{"formula": "MoIr₃Al₂(110) slab", "sg": "P4/mmm, #123", "case": "t_film = 6.1 Å", "xc": "r2SCAN+SOC", "near-Fermi-level density of states (DOS, window half-width ≈ 0.2 eV) [states/eV per atom]": 0.622}
{"formula": "Sc₂ZnGa(110) slab", "sg": "Fm3̄m, #225", "case": "t_film = 9.3 Å", "xc": "hybrid DFT (HSE06)", "near-Fermi-level density of states (DOS, window half-width ≈ 0.2 eV) [states/eV per atom]": 0.602}
{"formula": "MoPt2Cu", "sg": "P4/mmm", "case": "(110) surface, 7.8 Å film", "xc": "HISS", "near-Fermi-level density of states (DOS, window half-width ≈ 0.2 eV) [states/eV per atom]": 0.599}
{"formula": "CrIr(112̄0) slab", "sg": "P6̄m2, #187", "case": "t_film = 6.6 Å", "xc": "DFT (r2SCAN)", "remark": "doubtful: the cells may be in different spin or electronic states, so their differences needn't come from the stated change", "near-Fermi-level density of states (DOS, window half-width ≈ 0.2 eV) [states/eV per atom]": 0.993}
{"formula": "YZn₂Ga₂(100) slab", "sg": "P4/nmm, #129", "case": "t_film = 8.1 Å", "xc": "DFT (PBEsol)", "near-Fermi-level density of states (DOS, window half-width ≈ 0.2 eV) [states/eV per atom]": 0.482}
{"formula": "BaGa2Ge2", "sg": "P-3m1", "case": "(10-11) surface, 10.0 Å film", "xc": "DFT (PBEsol)", "near-Fermi-level density of states (DOS, window half-width ≈ 0.2 eV) [states/eV per atom]": 0.131}
{"formula": "Rh₂Sn(110) slab", "sg": "Pnma, #62", "case": "t_film = 5.0 Å", "xc": "hybrid DFT (HSE06)", "near-Fermi-level density of states (DOS, window half-width ≈ 0.2 eV) [states/eV per atom]": 0.697}
{"formula": "Zr3NbC2N2", "sg": "P-6m2", "xc": "OFR2", "near-Fermi-level density of states (DOS, window half-width ≈ 0.2 eV) [states/eV per atom]": 0.374}
{"formula": "HfNiAuAl", "sg": "P-3m1", "case": "(10-10) surface, 7.3 Å film", "xc": "TM", "near-Fermi-level density of states (DOS, window half-width ≈ 0.2 eV) [states/eV per atom]": 0.670}
{"formula": "Mg₄Pt₂Ga₃(100) slab", "sg": "C2/m, #12", "case": "t_film = 13.6 Å", "xc": "DFT (r2SCAN)", "near-Fermi-level density of states (DOS, window half-width ≈ 0.2 eV) [states/eV per atom]": 0.250}
{"formula": "Se(110) slab", "sg": "Cmcm, #63", "case": "t_film = 8.7 Å", "xc": "DFT (r2SCAN)", "remark": "doubtful", "near-Fermi-level density of states (DOS, window half-width ≈ 0.2 eV) [states/eV per atom]": 0.487}
{"formula": "CoPd", "sg": "P3̄m1, #164", "xc": "DFT (PBEsol)", "near-Fermi-level density of states (DOS, window half-width ≈ 0.2 eV) [states/eV per atom]": 1.170, "spin polarization near the Fermi level [%]": -55.02, "largest atomic spin magnetic moment [Bohr magnetons]": 1.891, "observed": "CoPd (phase not stated): ordered moment = 2 μB (for Co, neutron diffraction)"}
{"formula": "LaRhGa", "sg": "P63/mmc", "xc": "r2SCAN+SOC", "near-Fermi-level density of states (DOS, window half-width ≈ 0.2 eV) [states/eV per atom]": 0.670}
{"formula": "FeB₄(001) slab", "sg": "Pnnm, #58", "case": "t_film = 9.0 Å", "xc": "DFT (PBEsol)", "near-Fermi-level density of states (DOS, window half-width ≈ 0.2 eV) [states/eV per atom]": 0.259, "spin polarization near the Fermi level [%]": -7.19, "largest atomic spin magnetic moment [Bohr magnetons]": 0.810}
{"formula": "HfPd₈Al₂(001) slab", "sg": "Immm, #71", "case": "t_film = 6.1 Å", "xc": "DFT (r2SCAN)", "near-Fermi-level density of states (DOS, window half-width ≈ 0.2 eV) [states/eV per atom]": 0.402}
{"formula": "PdZrAs₂(100) slab", "sg": "P4/nmm, #129", "case": "t_film = 9.7 Å", "xc": "optB88-vdW", "near-Fermi-level density of states (DOS, window half-width ≈ 0.2 eV) [states/eV per atom]": 0.597}
{"formula": "BaIrPtGa2", "sg": "P4/nmm", "case": "(100) surface, 10.9 Å film", "xc": "DFT (PBEsol)", "near-Fermi-level density of states (DOS, window half-width ≈ 0.2 eV) [states/eV per atom]": 0.504}
{"formula": "NiCu₂Sn₄(001) slab", "sg": "C2/m, #12", "case": "t_film = 10.3 Å", "xc": "DFT (r2SCAN)", "near-Fermi-level density of states (DOS, window half-width ≈ 0.2 eV) [states/eV per atom]": 0.373}
{"formula": "Ti₂MoCu", "sg": "P4/mmm, #123", "xc": "DFT (LDA)", "near-Fermi-level density of states (DOS, window half-width ≈ 0.2 eV) [states/eV per atom]": 0.980, "average band velocity magnitude at EF [10⁵ m/s]": 3.208}
{"formula": "Ta3In", "sg": "P4/mmm", "case": "(110) surface, 4.8 Å film", "xc": "r2SCAN+D3(BJ)", "remark": "doubtful", "near-Fermi-level density of states (DOS, window half-width ≈ 0.2 eV) [states/eV per atom]": 0.960}
{"formula": "W₄Mo₂C₃(010) slab", "sg": "Cm, #8", "case": "t_film = 18.0 Å", "xc": "DFT (PBEsol)", "near-Fermi-level density of states (DOS, window half-width ≈ 0.2 eV) [states/eV per atom]": 0.655}
{"formula": "Ni₃Al(001) slab", "sg": "Pmmn, #59", "case": "t_film = 12.8 Å", "xc": "DFT (PBEsol)", "near-Fermi-level density of states (DOS, window half-width ≈ 0.2 eV) [states/eV per atom]": 1.228}
{"formula": "MnCo4Ni4", "sg": "I4/mmm", "case": "(100) surface, 11.1 Å film", "xc": "DFT (r2SCAN)", "near-Fermi-level density of states (DOS, window half-width ≈ 0.2 eV) [states/eV per atom]": 0.925, "spin polarization near the Fermi level [%]": -72.90, "largest atomic spin magnetic moment [Bohr magnetons]": 3.607}
{"formula": "Au₄Cu₅Zn(010) slab", "sg": "C2/m, #12", "case": "t_film = 3.9 Å", "xc": "hybrid DFT (HSE06)", "near-Fermi-level density of states (DOS, window half-width ≈ 0.2 eV) [states/eV per atom]": 0.301}
{"formula": "TaCoNiAl(110) slab", "sg": "F4̄3m, #216", "case": "t_film = 4.2 Å", "xc": "SOGGA", "near-Fermi-level density of states (DOS, window half-width ≈ 0.2 eV) [states/eV per atom]": 1.169}
{"formula": "Sc₃CoAl₃Sn₂(101̄0) slab", "sg": "P6̄2m, #189", "case": "t_film = 6.0 Å", "xc": "DFT (r2SCAN)", "near-Fermi-level density of states (DOS, window half-width ≈ 0.2 eV) [states/eV per atom]": 0.635}
{"formula": "Ag₄Al₃(010) slab", "sg": "Cm, #8", "case": "t_film = 7.4 Å", "xc": "HISS", "near-Fermi-level density of states (DOS, window half-width ≈ 0.2 eV) [states/eV per atom]": 0.247}
{"formula": "Fe₅O₈", "case": "(110) slab, roughly 10 angstroms thick", "xc": "DFT (PBEsol)", "near-Fermi-level density of states (DOS, window half-width ≈ 0.2 eV) [states/eV per atom]": 0.632, "spin polarization near the Fermi level [%]": -85.78, "largest atomic spin magnetic moment [Bohr magnetons]": 3.558}
{"formula": "Zr4CN3", "sg": "P4/mmm", "xc": "MVS", "near-Fermi-level density of states (DOS, window half-width ≈ 0.2 eV) [states/eV per atom]": 0.287}
{"formula": "Au₅In", "sg": "P2/m, #10", "xc": "DFT (r2SCAN)", "near-Fermi-level density of states (DOS, window half-width ≈ 0.2 eV) [states/eV per atom]": 0.284}
{"formula": "SrCa₄Mg(101) slab", "sg": "P4/mmm, #123", "case": "t_film = 11.6 Å", "xc": "HSE12s", "near-Fermi-level density of states (DOS, window half-width ≈ 0.2 eV) [states/eV per atom]": 1.011}
{"formula": "Sr₅AgZn₄(101) slab", "sg": "P4/mmm, #123", "case": "t_film = 3.7 Å", "xc": "hybrid DFT (HSE06)", "near-Fermi-level density of states (DOS, window half-width ≈ 0.2 eV) [states/eV per atom]": 0.712}